## substitutional F on the O site in amorphous Ga-Zn-O (Ga:Zn = 1:1), average over sites
HSE06 hybrid DFT results
remark: a learned potential made the glass; not checked against measurements
reaction energy of filling the O vacancy (negative if favourable) (from ½F2, charge 0 when empty and +1 when filled, Fermi level at the conduction band minimum): -3.83 eV
reaction energy of filling the O vacancy (negative if favourable) (from ½F2, charge +2 when empty and +1 when filled, Fermi level at the conduction band minimum): -5.10 eV